DFT results

## C19H15OP (space group #2)
r2SCAN+rVV10 results
electrons per atom (filled shells, O 2p): 4.6
band centre from the valence band top (filled shells, O 2p): -3.95 eV

## Zn7Pd4La3 (space group #12)
r2SCAN results
electrons per atom (filled shells, La 5d): 2.6
band centre from the Fermi level (filled shells, La 5d): -2.41 eV
electrons per atom (filled shells, La 4f): 0.2
band centre from the Fermi level (filled shells, La 4f): -1.88 eV
electrons per atom (filled shells, Pd 4d): 9.4
band centre from the Fermi level (filled shells, Pd 4d): -3.27 eV

## Sn3ZnIr2Ba2 (space group #8)
r2SCAN results
electrons per atom (filled shells, Sn 5s): 1.5
band centre from the Fermi level (filled shells, Sn 5s): -7.55 eV
electrons per atom (filled shells, Sn 5p): 3.1
band centre from the Fermi level (filled shells, Sn 5p): -2.96 eV

## Cs3CmF6 (space group #14)
r2SCAN results
electrons per atom (filled shells, F 2p): 5.7
band centre from the valence band top (filled shells, F 2p): -3.21 eV

## C4H8CuN2O6 (space group #14)
r2SCAN+U+rVV10 results
electrons per atom (filled shells, C 2p): 2.0
band centre from the valence band top (filled shells, C 2p): -6.21 eV
electrons per atom (filled shells, O 2p): 4.7
band centre from the valence band top (filled shells, O 2p): -3.58 eV

## Mn2ZnO4 (space group #88)
r2SCAN+U results
electrons per atom (filled shells, Zn 3d): 9.9
band centre from the valence band top (filled shells, Zn 3d): -5.56 eV
electrons per atom (filled shells, Mn 3d): 4.9
band centre from the valence band top (filled shells, Mn 3d): -3.93 eV
electrons per atom (filled shells, O 2p): 5.2
band centre from the valence band top (filled shells, O 2p): -4.03 eV

## ScB4 (space group #127)
r2SCAN results
electrons per atom (filled shells, Sc 3d): 1.7
band centre from the Fermi level (filled shells, Sc 3d): -3.19 eV
electrons per atom (filled shells, B 2p): 2.5
band centre from the Fermi level (filled shells, B 2p): -5.58 eV

## AlFeLa2O6 (space group #148)
r2SCAN+U results
electrons per atom (filled shells, Al 3p): 0.6
band centre from the valence band top (filled shells, Al 3p): -3.94 eV
electrons per atom (filled shells, O 2p): 5.0
band centre from the valence band top (filled shells, O 2p): -2.37 eV

## Au8Pt4Ba (space group #139)
r2SCAN results
electrons per atom (filled shells, Ba 5p): 6.0
band centre from the Fermi level (filled shells, Ba 5p): -13.03 eV
electrons per atom (filled shells, Pt 5d): 9.2
band centre from the Fermi level (filled shells, Pt 5d): -2.77 eV
electrons per atom (filled shells, Au 5d): 9.7
band centre from the Fermi level (filled shells, Au 5d): -4.05 eV

## Rb3La3PuO8 (space group R-3m)
r2SCAN+U results
electrons per atom (filled shells, Rb 4p): 5.9
band centre from the valence band top (filled shells, Rb 4p): -11.04 eV
electrons per atom (filled shells, La 5d): 1.2
band centre from the valence band top (filled shells, La 5d): -2.65 eV
electrons per atom (filled shells, La 4f): 0.2
band centre from the valence band top (filled shells, La 4f): -1.79 eV

## InNb4C2N (space group #187)
r2SCAN results
electrons per atom (filled shells, C 2p): 3.2
band centre from the Fermi level (filled shells, C 2p): -5.06 eV
electrons per atom (filled shells, N 2p): 4.1
band centre from the Fermi level (filled shells, N 2p): -5.11 eV

## Sr2Sn3Ge (space group Pmm2)
r2SCAN results
electrons per atom (filled shells, Sn 5s): 1.5
band centre from the Fermi level (filled shells, Sn 5s): -7.25 eV
electrons per atom (filled shells, Sn 5p): 3.0
band centre from the Fermi level (filled shells, Sn 5p): -2.49 eV
electrons per atom (filled shells, Ge 4s): 1.6
band centre from the Fermi level (filled shells, Ge 4s): -8.35 eV

## Sr3Rh2Sn4 (space group C2/m)
r2SCAN results
electrons per atom (filled shells, Rh 4d): 8.6
band centre from the Fermi level (filled shells, Rh 4d): -2.31 eV
electrons per atom (filled shells, Sn 5s): 1.6
band centre from the Fermi level (filled shells, Sn 5s): -7.42 eV
electrons per atom (filled shells, Sn 5p): 3.1
band centre from the Fermi level (filled shells, Sn 5p): -2.33 eV

## IrNiW (space group #44)
r2SCAN results
electrons per atom (filled shells, W 5d): 4.9
band centre from the Fermi level (filled shells, W 5d): -3.33 eV
electrons per atom (filled shells, Ni 3d): 8.8
band centre from the Fermi level (filled shells, Ni 3d): -1.90 eV
electrons per atom (filled shells, Ir 5d): 7.9
band centre from the Fermi level (filled shells, Ir 5d): -3.65 eV

## HgNaPO4 (space group #63)
r2SCAN results
electrons per atom (filled shells, Hg 5d): 9.8
band centre from the valence band top (filled shells, Hg 5d): -4.89 eV
electrons per atom (filled shells, P 3p): 1.1
band centre from the valence band top (filled shells, P 3p): -4.80 eV
electrons per atom (filled shells, O 2p): 5.1
band centre from the valence band top (filled shells, O 2p): -2.60 eV

## Ga3Pd2Rh3 (space group #71)
r2SCAN results
electrons per atom (filled shells, Ga 4p): 2.0
band centre from the Fermi level (filled shells, Ga 4p): -4.26 eV